Simulation summary

- ordered Al1.5Ga0.5Te3 (P1): SevenNet-0 (machine-learned potential) cell volume per atom 32.9 A^3/atom